Ti8IrSi2 [C2/m] / r²SCAN / states at the Fermi level 0.95 per eV per atom
FeBON [Pmc2$_{1}$] / r²SCAN / elastic constant (C11) 529 GPa / elastic constant (C12) 82.1 GPa / elastic constant (C13) 75.2 GPa / elastic constant (C22) 535 GPa / elastic constant (C23) 212 GPa / elastic constant (C33) 373 GPa
potassium cadmium neptunium sulfide (K$_{2}$CdNpS$_{4}$) [P2/m] / r2SCAN+rVV10 / electron mass (along b) 2.5 m_e
intermetallic MgAuIn$_{2}$ [Cmcm] / r²SCAN / electrons per atom (filled shells, Au 5d) 9.6 / band centre from the Fermi level (filled shells, Au 5d) -5.46 eV / electrons per atom (filled shells, In 5s) 1.2 / band centre from the Fermi level (filled shells, In 5s) -5.88 eV / electrons per atom (filled shells, In 5p) 2.5 / band centre from the Fermi level (filled shells, In 5p) -3.47 eV